Computed values

As2 Ga4 N1 P1 (R3m), at 7.5 GPa / DFT (LDA) / calculated band-gap energy: 0.00 eV
F8 Ge1 Sr2 (C2/m) / GW (G0W0@PBEsol) / calculated band-gap energy: 9.47 eV
Mo3 Nb1 Se6 Te2 (P3m1), at 6 GPa / TM / calculated band-gap energy: 0.00 eV
S2 Se4 Sn2 W1 (P3m1), at 3 GPa / HSEsol / calculated band-gap energy: 0.00 eV
Ir1 Ta1 (Pnma) / DFT-r2SCAN / calculated band-gap energy: 0.00 eV
stannite copper zinc germanium selenide, at 1 GPa / DFT-PBEsol / calculated band-gap energy: 0.00 eV; vs expt.: Cu2ZnGeSe4 (phase not stated) at ambient pressure: band gap 1.63 eV (direct)
Bi1 Cs2 I6 Li1 (Fm-3m) / HSE12s / calculated band-gap energy: 2.80 eV
Mo1 Se6 V1 W1 (P3m1), in the NbWMoSe6 lattice / DFT-HSE06 / calculated band-gap energy: 0.00 eV
S1 Se9 Ti3 Zr2 (P3m1), in the Hf3Zr2SSe9 lattice / HSE06+D3(BJ) / calculated band-gap energy: 0.73 eV
As2 Ca1 Cu4 (R-3m), [11-20]–[1-100] shear strain: +3.6% / DFT (LDA) / calculated band-gap energy: 0.00 eV
Mn1 Mo2 (I4/mmm) / TPSS (remark: not the ground state) / calculated band-gap energy: 0.00 eV
Mn3 Y1 Zn9 (C2/m) / DFT-HSE06 (remark: not the ground state) / calculated band-gap energy: 0.00 eV
C12H16NiO2Se8 (P-1), in the C12H16NiO2S8 lattice / HISS / calculated band-gap energy: 0.76 eV
Ba1 O6 Pb5 (C2/m) / DFT-HSE06 / calculated band-gap energy: 1.46 eV
ZrMnO4 (P21/c), on the lattice of TiMnO4 / DFT-HSE06 / calculated band-gap energy: 2.74 eV
Ba2 Cu1 F6 (I4/mmm) / OFR2 / calculated band-gap energy: 0.00 eV
Zr2FeAl3 (P63/mmc) / DFT-r2SCAN (remark: not the ground state) / calculated band-gap energy: 0.00 eV
MgLa2HfO6 (R-3) / TPSS / calculated band-gap energy: 4.53 eV
Sc2VAsO8 (Amm2) / GW (G0W0@PBEsol) / calculated band-gap energy: 5.65 eV
Hf3 N6 W1 (Cmc2_1) / DFT-r2SCAN / calculated band-gap energy: 2.03 eV
La2 Na1 O6 Ta1 (P2_1/c), (100)-plane biaxial strain: +2.4%, cell clamped out of plane / DFT-HSE06 / calculated band-gap energy: 5.57 eV
Mg1 Pb1 Se2 Sn3 Te3 (Amm2) / r2SCAN50 / calculated band-gap energy: 2.36 eV
Fe6 In1 Ta1 (P4/mmm) / SCAN+rVV10 / calculated band-gap energy: 0.00 eV
Co4 Mo2 Nb1 Ta1 (P-4m2) / OFR2 / calculated band-gap energy: 0.00 eV
Ca1 Ge4 O10 Sr1 (P1) / DFT-PBEsol / calculated band-gap energy: 2.55 eV
C1 Cu1 N1 O1 (P6_3mc) / TPSSh / calculated band-gap energy: 2.52 eV
Cs1 Cu2 I4 Tl1 (I222) / DFT-HSE06 / calculated band-gap energy: 4.02 eV
SnMgSe2 (Pmc21) / DD-r2SCANH / calculated band-gap energy: 2.89 eV
Cu3 Li1 (Pm-3m) / DFT-r2SCAN / calculated band-gap energy: 0.00 eV
RbFeCl3 (Pm-3m) / SCAN+rVV10 (remark: doubtful: the cells may be in different spin or electronic states, so their differences needn't come from the stated change) / calculated band-gap energy: 0.00 eV
Be1 Hg3 Te5 Zn1 (Pm), ε_biax = -1% in the (001) plane / PBE0 / calculated band-gap energy: 1.39 eV
Au5 Mo1 (P2/m), ε_biax = -0.8% in the (001) plane / HISS / calculated band-gap energy: 0.00 eV